{"formula": "Mg6TiO8", "sg": "Fm-3m", "case": "uniaxially strained by +1% along [001]", "xc": "PBEsol", "mean atomic volume [A^3/atom]": 10}